When the monoanion [GeCl(OH)4]⁻ in water solution (trigonal-bipyramidal geometry, singlet state) is calculated with ωB97M-V/SMD//B3LYP-D4 with no outer waters, the Wiberg bond order from Ge to Cl is 0.37, the lowest Wiberg bond order from Ge to hydroxide is 0.67 and the highest Wiberg bond order from Ge to hydroxide is 0.74.
When a slab model of the tetragonal Hf0.5Zr0.5O2 (001) surface (P42/nmc, free-standing, 6 cation layers) (indices in the a, b, c = 3.6, 3.6, 5.2 Å setting, Hf/Zr alternating plane by plane, adsorbate-free) is calculated with LDA on r2SCAN+rVV10 geometries (remark: not checked against measurements), the surface energy (mean of both faces) is 1.70 J/m², the energy relative to the bulk monoclinic (P21/c) phase is 538.8 meV per cation, the energy of the crystal that it was cut from relative to the bulk monoclinic (P21/c) phase is 84.5 meV per cation and the magnitude of the difference between its faces' vacuum levels is 0.00 eV.
When Ir(CH2CHCH2)(CO)3(ads) → Ir(CH2CCH2)(CO)3(ads) + H(ads) on the Ir(211) surface is calculated with rev-vdW-DF2 (remark: this method missed its lab check; it probably has a faster way to split), the activation barrier from the adsorbed reactant is 0.04 eV and the energy of the transition state relative to the gas-phase reactant is -3.94 eV.
When polar Pca2₁ HfO2 containing Sc on 6.25% of cation sites together with compensating O-site vacancies on 1.56% of O sites ((001) layer under equibiaxial strain of -3%, one Hf30Sc2O63 special quasi-random cell, domain-wall-free switching with interchange of spacer and polar sublayers) is calculated with r2SCAN+rVV10, the volume per cation site (at the transition state) is 31.72 Å³ and the calculated band gap (at the transition state) is 4.46 eV.